Calculated properties

* ScVO₄(100) [I4₁/amd]/TiS₂(0001) [P3̄m1] heterostructure: r2SCAN+rVV10 with HSE06 band edges valence band step from the substrate to the film -2.54 eV, conduction band step from the substrate to the film 0.985 eV
* YInO₃(101̄0) [P6₃cm]/BeTe(100) [F4̄3m] heterostructure, coincidence cell 2: r2SCAN+rVV10 with HSE06 band edges valence band step from the substrate to the film -2.82 eV, conduction band step from the substrate to the film -1.63 eV
* BaBiO₃(111) [C2/m]/SrBi₂O₄(100) [C2/m] heterostructure: r2SCAN+rVV10 with HSE06 band edges valence band step from the substrate to the film 0.803 eV, conduction band step from the substrate to the film -2.14 eV
* AlF₃(101̄1) [R3̄c]/BN(0001) [P6₃/mmc] heterostructure: r2SCAN+rVV10 with HSE06 band edges valence band step from the substrate to the film -7.31 eV, conduction band step from the substrate to the film -2.08 eV
* I-42d CdSnP2(110) on Fddd Sc2Te3(001): r2SCAN+rVV10 with HSE06 band edges valence band step from the substrate to the film -0.774 eV, conduction band step from the substrate to the film 0.0965 eV
* ZnO(101̄0) [P6₃mc]/BaO₂H₂(001) [P2₁/c] heterostructure: r2SCAN+rVV10 with HSE06 band edges valence band step from the substrate to the film 0.628 eV, conduction band step from the substrate to the film -3.33 eV
* CuAlSe₂(110) [I4̄2d]/LuNiSb(110) [F4̄3m] heterostructure: r2SCAN+rVV10 with HSE06 band edges valence band step from the substrate to the film -1.11 eV, conduction band step from the substrate to the film 0.853 eV
* R-3m MgAl2Se4(0001) on Fm-3m CaF2(111): r2SCAN+rVV10 with HSE06 band edges valence band step from the substrate to the film 4.00 eV, conduction band step from the substrate to the film -3.53 eV
* P2/c Lu2WO6(001) on R-3c InF3(10-14): r2SCAN+rVV10 with HSE06 band edges valence band step from the substrate to the film 2.03 eV, conduction band step from the substrate to the film 0.338 eV
* RbLaS₂(0001) [R3̄m]/InP(111)A [F4̄3m] heterostructure, coincidence cell 3: r2SCAN+rVV10 with HSE06 band edges valence band step from the substrate to the film 0.789 eV, conduction band step from the substrate to the film 2.83 eV
* P-3m1 HfS2(0001) on Pnnm FeP2(010): r2SCAN+rVV10 with HSE06 band edges valence band step from the substrate to the film -0.274 eV, conduction band step from the substrate to the film -0.0418 eV
* Ag₂SeO₄(001) [Fddd]/Ag₂SO₄(001) [Fddd] heterostructure: r2SCAN+rVV10 with HSE06 band edges valence band step from the substrate to the film -0.226 eV, conduction band step from the substrate to the film -1.35 eV
* P63mc PbI2(0001) on P4mm BaTiO3(210): r2SCAN+rVV10 with HSE06 band edges valence band step from the substrate to the film -1.02 eV, conduction band step from the substrate to the film -2.10 eV
* Li₂Se(111) [Fm3̄m]/InP(111)A [F4̄3m] heterostructure, coincidence cell 3: r2SCAN+rVV10 with HSE06 band edges valence band step from the substrate to the film -1.11 eV, conduction band step from the substrate to the film 1.18 eV
* P-3m1 CaI2(0001) on R-3m RbLaO2(0001): r2SCAN+rVV10 with HSE06 band edges valence band step from the substrate to the film -3.02 eV, conduction band step from the substrate to the film -3.49 eV
* Pm-3m K3OI(100) on R-3m Bi2Te3(0001): r2SCAN+rVV10 with HSE06 band edges valence band step from the substrate to the film 0.123 eV, conduction band step from the substrate to the film 2.22 eV